Calculated properties

Al₃Ga₄Ag₂ [C2/m, No. 12]; r2SCAN; average partial charge on silver by Bader partitioning -0.62 e; average partial charge on gallium by Bader partitioning -0.34 e; average partial charge on aluminum by Bader partitioning 0.87 e
Rh₃Pu₂Si [R-3m, No. 166]; r2SCAN; average partial charge on plutonium by Bader partitioning 1.17 e; average partial charge on rhodium by Bader partitioning -0.85 e; average partial charge on silicon by Bader partitioning 0.22 e
RbTlS₂O₈ [R32, No. 155]; r2SCAN; m_h* (ab plane) 4.7 m_e; m_h* (∥ c) 2.8 m_e
MnK₃Br₅ [I4/mcm, No. 140]; r²SCAN+U+rVV10; m_h* (ab plane) 3.6 m_e; m_h* (∥ c) 5.1 m_e
CuAg₂KSe₂ [C2/m, No. 12]; r2SCAN; average partial charge on potassium by Bader partitioning 0.82 e; average partial charge on silver by Bader partitioning 0.21 e; average partial charge on copper by Bader partitioning 0.35 e; average partial charge on selenium by Bader partitioning -0.79 e
Na3AuO [Pm-3m]; r²SCAN shifted to the HSE06 gap; long-wavelength refractive index 2.38; ε_∞ 5.64; 589 nm refractive index 2.93; lowest photon energy with direct absorption coefficient α_dir ≥ 1 μm⁻¹ 1.82 eV; calculated E_onset − E_g 0.01 eV; lowest photon energy with direct absorption coefficient α_dir ≥ 10 μm⁻¹ 2.20 eV
LaCu [Pnma]; r2SCAN; modulus of elasticity in shear 13.8 GPa; E-modulus 38.1 GPa; transverse contraction ratio 0.38; calculated density 6.84 g/cm^3; inverse volume compressibility 52.8 GPa; Ranganathan–Ostoja-Starzewski anisotropy index 1.5
CoLi₂O₃ [C2/m, No. 12]; HSE06; maximum magnitude of the atomic-sphere moment μ(Co) 0.94 μB